First-principles data

At the derived from HSE06, and from a hydrogen-like model (on r2SCAN+rVV10's band mass), and from the study of a defect (r2SCAN+rVV10, against HSE06's band edges) level, a Cl-for-Se substitution (Cl$_\text{Se}$) in Y$_{4}$As$_{2}$Se$_{3}$ (P$\bar{3}$m1, #164) shows an E$_{form}$ of ionized Cl at the CBM of -0.24 eV.
According to HSE06, Lu$_{2}$TeSI$_{2}$ (P2$_{1}$/m, #11) has a computed direct band gap of 2.45 eV and a ρ of 5.28 g/cm³.
At the an optimally tuned hybrid with spin-orbit coupling level, ordered BeGa$_{0.5}$Al$_{1.5}$O$_{4}$ (P2$_{1}$/c, #14) shows a computed E$_{g}$ of 8.93 eV.
At the r2SCAN level, Y$_{3}$Sb$_{5}$O$_{12}$ (I2$_{1}$3, #199) shows a total magnetic moment per atom of 0.00 μB per atom.
At the r2SCAN+U level, Fe$_{2}$Ba$_{2}$O$_{5}$ (P2$_{1}$, #4) shows a total magnetic moment per atom of 0.00 μB per atom.
According to r2SCAN+rVV10, PaK$_{2}$Cl$_{6}$ (P2$_{1}$/c, #14) (remark: the magnetic order is undecided) has a total magnetic moment per atom of 0.11 μB per atom.
According to r2SCAN+rVV10, Ta$_{3}$Bi$_{2}$RbCs$_{2}$O$_{12}$ (Cm, #8) has a computed E$_{g}$ of 3.46 eV.
At the r2SCAN level, Co$_{59}$Mn$_{20}$ (I$\bar{4}$, #82) shows a modulus of elasticity in shear of 97 GPa and an E of 247 GPa.
According to r2SCAN, the (113) NiW$_{3}$B$_{3}$ surface (Cmcm, #63) (treated as non-magnetic) has a surface formation energy of 2.99 J m⁻².
At the r2SCAN level, Hf$_{5}$BN$_{3}$ (R$\bar{3}$m, #166) (remark: the magnetic order is undecided) shows a total magnetic moment per atom of 0.02 μB per atom.
At the r2SCAN level, Sn$_{7}$Mg$_{6}$O$_{20}$ (P$\bar{1}$, #2) shows a modulus of elasticity in shear of 80 GPa and an E of 204 GPa.
At the r2SCAN level, AlZn$_{2}$Zr (P4/mmm, #123) shows a total magnetic moment per atom of 0.00 μB per atom.
At the r2SCAN level, Ga$_{3}$IrSr$_{2}$ (P$\bar{6}$m2, #187) shows a computed E$_{g}$ of 0.00 eV.
At the r2SCAN+U+rVV10 level, VO$_{2}$F (C2/c, #15) shows a bulk modulus of 34 GPa.
According to r2SCAN, BeCN$_{2}$ (P$\bar{1}$, #2) has an atomic volume of 9.6 Å³/atom.
At the r2SCAN+rVV10 level, the erbium niobium selenide ErNb₄Se₈ (P6₃/mmc) shows an atomic volume of 22.4 Å³/atom.
According to r2SCAN, Nb (P4$_{2}$/mnm, #136) has a bulk modulus of 173 GPa. In the lab, Nb (bcc, Im-3m) shows a bulk modulus of 170.3 GPa.
According to r2SCAN, the (110) surface of AgCuSiSe3 (Cc) has a surface formation energy of 0.30 J m⁻².
According to r2SCAN+U, TaAgO$_{3}$ (R$\bar{3}$c, #167) has a bulk modulus of 194 GPa.
At the r2SCAN+rVV10 level, antiperovskite AuRb$_{3}$O shows a ρ of 4.81 g/cm³ and a cohesive energy (E$_{coh}$) of 2.57 eV per atom.
At the r2SCAN level, Ti16Ru15Te (Fm-3m) shows a modulus of elasticity in shear of 98 GPa and an E of 255 GPa.
At the r2SCAN level, Pt6SnTe (I4mm) shows an atomic volume of 17.6 Å³/atom.
At the HSE06 level, Na$_{2}$CaO$_{4}$ (Fddd, #70) shows an atomic volume of 14.6 Å³/atom.
According to r2SCAN+rVV10, Bi$_{3}$LiO$_{3}$SIF (P2$_{1}$/m, #11) has a computed E$_{g}$ of 1.18 eV.
According to HSE06, VGaO$_{4}$ (P$\bar{1}$, #2) has an enthalpy of formation of -2.22 eV per atom.
According to r2SCAN, Tc$_{2}$MoWNb$_{2}$Ti (Pnma, #62) has a mean formation energy of a set of vacancies of 3.44 eV.
At the r2SCAN level, the (110) In$_{15}$PbSe$_{8}$S$_{16}$ surface (Pm, #6) shows a surface formation energy of 0.29 J m⁻².
According to HSE06, CsAlOTe (Cmcm) has a computed E$_{g}$ of 3.20 eV.
At the r2SCAN+rVV10 level, Tl$_{3}$Se$_{2}$O$_{8}$ (R$\bar{3}$m, #166) shows an energy cost of exfoliation per unit area (ΔE$_{exf}$) of 28.4 meV/Å² and an exfoliation energy excluding the vdW contribution of 12.8 meV/Å².
At the HSE06 level, BaSr2Cu2Cd2P4 (P-3) shows a computed E$_{g}$ of 1.02 eV.
At the r2SCAN+rVV10 level, TiScSb (P6$_{3}$/mmc, #194) shows an enthalpy of formation of -0.59 eV per atom.
According to r2SCAN, the (30-32) surface of ScPtP (P-62m) has an E$_{vac}$ − E$_{F}$ of 4.16 eV.